| Crystal | System | Functional | Remark | Result |
|---|---|---|---|---|
| MoCl$_4$* dissociation to MoCl$_3$* + Cl* on H/Mo(110) with 5.3 H atoms/nm² | surface cell area 1.12 nm² | rev-vdW-DF2 | this method missed its lab check on clean surfaces' barriers; the barrier may be too low, as DFT didn't follow the whole path | transition-state level on the energy profile, with the gas-phase reactant as zero -5.43 eV; E$_{TS}$(covered) − E$_{TS}$(clean), both relative to the gas phase 0.14 eV |
| reaction Ru(EtCp)(dmpd)* → Ru(cyclo[C(CHCH3)CHCHCHCH])(dmpd)* + H* on Ru(0001) precovered with 0.6 (EtCp) per nm² | 1.59 nm² cell, dmpd: 2,4-dimethylpentadienyl | r2SCAN+rVV10//rev-vdW-DF2 | the same calculation in rev-vdW-DF2 missed its lab check on clean surfaces' barriers; any barrier to entering the layer is left out | transition-state level on the energy profile, with the gas-phase reactant as zero -1.25 eV |